Task: estimate the GGA-PBEsol result for Be/Hf co-substituted wurtzite GaN with cation-site fractions of 25% Be and 25% Hf (stress-free, one quasi-random Ga24Be12Hf12N48 cell, uniform polarization reversal through the layered hexagonal structure) (remark: the same calculation in r2SCAN+rVV10 missed its lab check; real films switch at far lower fields).
Answer: intrinsic coercive field from the path's steepest slope (forward) 22.4 MV/cm and intrinsic coercive field from the path's steepest slope (backward) 19.0 MV/cm

Task: estimate the GGA-PBEsol result for Mg/Hf co-substituted wurtzite AlN with cation-site fractions of 16.7% Mg and 16.7% Hf ((0001) film at -3% biaxial strain, one quasi-random Al32Mg8Hf8N48 cell, uniform polarization reversal through the layered hexagonal structure) (remark: the same calculation in r2SCAN+rVV10 missed its lab check; real films switch at far lower fields).
Answer: intrinsic coercive field from the path's steepest slope (forward) 35.2 MV/cm and intrinsic coercive field from the path's steepest slope (backward) 34.5 MV/cm

Q: What does LDA give for polar orthorhombic (Pca21) Hf0.5Zr0.5O2 with Ti on 12.5% of the cation sites ((001) film at -2% biaxial strain, one quasi-random Hf14Zr14Ti4O64 cell, uniform polarization reversal with the polar and spacer layers swapping roles) (remark: the same calculation in r2SCAN+rVV10 missed its lab check; real films switch at far lower fields)?
A: The intrinsic coercive field from the path's steepest slope (forward) is 15.8 MV/cm and the intrinsic coercive field from the path's steepest slope (backward) is 15.3 MV/cm.

Q: What does GGA-PBEsol give for ZrO2:In (Pca2₁, 6.25% cation-site substitution, 1.56% of O sites vacant for charge balance) ((111) film at 0% biaxial strain, one quasi-random Zr30In2O63 cell, uniform polarization reversal through the tetragonal structure) (remark: the same calculation in r2SCAN+rVV10 missed its lab check; real films switch at far lower fields)?
A: The intrinsic coercive field from the path's steepest slope (forward) is 8.0 MV/cm and the intrinsic coercive field from the path's steepest slope (backward) is 8.4 MV/cm.